Computed values

| Crystal | Space group | Theory | Average volume per atom [A^3/atom] |
|---|---|---|---|
| SrAuSi | I4̄m2 | r2SCAN+D3(BJ) | 24 |
| ordered Nb₂Te₀.₇₅S₀.₂₅ | I4mm | rVV10 | 22 |
| KCaSb | P4/nmm | PET-MAD-S 1.6 (machine-learned potential) | 39 |
| LaInSi2 | P-3m1 | PBEsol | 23 |